Calculated properties

We ran HSE06 ΔSCF on r2SCAN+rVV10 geometries on an S atom (bonded to C, and to Hf of the surface) of intact adsorbed COS on hydroxylated m-HfO₂(1̄11) with terminal and bridging OH coverages of 2.3 and 2.3 nm⁻² (0.76 nm⁻² coverage) (remark: its lab check passed, but had no case like this; at best metastable, as a reacted form is lower) and found that its binding energy E_b of the sulfur 2p3/2 level with respect to the vacuum level of the surface without adsorbates (calibrated to one measured line) is 167.25 eV.

When an S atom (in SH; bonded to H, and to Zn of the surface) of the adsorbed product of the step OH* + H2S → SH* + H2O on hydroxylated (0001) surface of wurtzite ZnO with 5.6 bridging OH groups per nm² (0.92 nm⁻² coverage) is calculated with HSE06 ΔSCF on r2SCAN+rVV10 geometries (remark: its lab check passed, but had no case like this; the slab has an unscreened polarization field; the slab's own field lowers the top's lines by roughly 0.2 eV against the substrate's; the product may have lower forms), the binding energy E_b of the sulfur 2p3/2 level with respect to the vacuum level of the surface without adsorbates (calibrated to one measured line) is 164.87 eV.

When a surface S atom (bonded to H and Ge, and to Zn of the adsorbate; 0.2 Å below the adsorbate-free surface's top heavy atom) beside the adsorbed product of the step S-H* + ZnEt2 → S-ZnEt* + C2H6 on Ge(100)-(2×1), with one SH and one H on each dimer, and every SH on the same side of the row (coverage 0.78 per nm²) is calculated with PBEsol ΔSCF on r2SCAN+rVV10 geometries (remark: its lab check passed, but had no case like this; the product may have lower forms), the binding energy E_b of the sulfur 2p3/2 level with respect to the vacuum level of the surface without adsorbates (calibrated to one measured line) is 167.61 eV.